Computed values

SrZrO3 (strontium zirconium oxide) in No. 148
functional: r²SCAN shifted to the HSE06 gap
refractive index at 589 nm (across c): 1.96
refractive index at 589 nm (along c): 1.90

GeSiS3 in P21/c
functional: r²SCAN+rVV10 shifted to the HSE06 gap
refractive index at 589 nm (at 35° from a): 2.52
refractive index at 589 nm (along b): 2.65
refractive index at 589 nm (at 18° from c): 2.72

Ca2PbS6U in No. 146
functional: r²SCAN shifted to the HSE06 gap+SOC
refractive index at 589 nm (across c): 3.27
refractive index at 589 nm (along c): 3.22

AsClCo2O4 in No. 11
functional: r²SCAN+U shifted to the HSE06 gap
refractive index at 589 nm (at 28° from c): 1.86
refractive index at 589 nm (along b): 1.86
refractive index at 589 nm (at 29° from a): 1.92

Cl4ORb2Se in No. 63
functional: r²SCAN+rVV10 shifted to the HSE06 gap
refractive index at 589 nm (along a): 2.07
refractive index at 589 nm (along b): 1.72
refractive index at 589 nm (along c): 2.04

In5GaF8 in I-4
functional: r²SCAN shifted to the HSE06 gap
refractive index at 589 nm (across c): 2.30
refractive index at 589 nm (along c): 2.29

BaMoF7 in P21/m
functional: r²SCAN+U shifted to the HSE06 gap
refractive index at 589 nm (at 10° from a): 1.68
refractive index at 589 nm (at 14° from c): 1.71
refractive index at 589 nm (along b): 1.72

Ga2(HPO3)3·4H2O in P21
functional: r²SCAN shifted to the HSE06 gap
refractive index at 589 nm (at 48° from c): 1.56
refractive index at 589 nm (at 27° from a): 1.57
refractive index at 589 nm (along b): 1.57